{"compound": "Ge(111) covered by 1 ML Br (one per top Ge atom)", "system": "etch step (*Ge)3GeBr + H2O(g) → (*Ge)2GeBr(OH) + *GeH (H2O breaking the Ge-Ge back bond), cell area 1.25 nm²", "method": "RPBE//r²SCAN+rVV10", "remark": "not checked against measurements", "adsorption energy of the unreacted molecule (negative = exothermic) [eV]": 0.04, "reaction energy from the separated reactants to the product [eV]": 1.99}
{"compound": "(101) face of α-cristobalite (SiO2) bearing 4.9 single silanols (≡Si–OH) per square nanometre", "system": "reaction O-WCl5* + H2O → O-WCl4(OH)* + HCl (co-reactant's ligand exchange; following O-H* + WCl6 → O-WCl5* + HCl; the grafted W is bonded to one O of the surface), simulation cell of area 1.63 nm²", "method": "RPBE//r²SCAN+rVV10", "remark": "not checked against measurements", "energy of adsorption of the unreacted species (exothermic taken as negative) [eV]": -0.38, "E_rxn (non-interacting reactants to non-interacting products) [eV]": -0.10, "overall reaction energy at the most favourable site found (isolated reactants → isolated products) [eV]": -0.19, "net energy change for adsorption plus surface reaction, starting from separated reactants and excluding product desorption [eV]": -0.17, "desorption energy of the gaseous byproduct [eV]": 0.07}
{"compound": "clean m-HfO2(-111)", "system": "reaction ZnEt2 → ZnEt* + Et* (dissociative adsorption), simulation cell of area 1.31 nm²", "method": "rev-vdW-DF2//r²SCAN+rVV10", "remark": "not checked against measurements", "energy of adsorption of the unreacted species (exothermic taken as negative) [eV]": -1.17, "reaction energy relative to the separated reactants [eV]": -0.68, "reaction energy from the separated reactants to the product, at the best site found [eV]": -0.90}
{"compound": "Si(100) 2×1 with both atoms of every dimer bearing one Cl", "system": "etch step (*Si)2SiCl2 + Br(g) → (*Si)SiBrCl2 + *Si• (Br• breaking the Si-Si back bond; once the site has reacted with 1 Cl2), cell area 1.18 nm²", "method": "RPBE//r²SCAN+rVV10", "remark": "not checked against measurements; includes the strain of a crowded layer; without the halogen atom's spin-orbit coupling", "adsorption energy of the unreacted molecule (negative = exothermic) [eV]": -0.05}